## free-standing (100) slab of polar orthorhombic (Pca21) ZrO₂ with 6 cation layers, zinc substituted for zirconium in the outermost cation layer, 1 Zn and 1 oxygen vacancy per 51 Å² (1×2) cell, bare surfaces, polar axis along c
r²SCAN on r²SCAN+rVV10 geometries results
remark: not checked against measurements
Zn solution energy with wurtzite ZnO as source and monoclinic ZrO₂ as sink: 0.094 eV per Zn
change in vacuum-level discontinuity on dopant incorporation (surface near the dopants minus remote surface): 0.06 eV

## freestanding (101)-oriented tetragonal Hf₀.₅Zr₀.₅O₂ (P42/nmc) thin film with a thickness of 6 cation layers, indexed with a 3.6 × 3.6 × 5.2 Å unit cell, Hf and Zr alternating plane by plane, unpassivated faces, 1 Zn at Hf sites plus 1 vacant O site per 45 Å² cell, dopants in the outermost cation layer
PBEsol on r²SCAN+rVV10 geometries results
remark: not checked against measurements; the doped film is only metastable
Zn solution energy with wurtzite ZnO as source and monoclinic HfO₂ as sink: 0.449 eV per Zn
change in vacuum-level discontinuity on dopant incorporation (surface near the dopants minus remote surface): -0.07 eV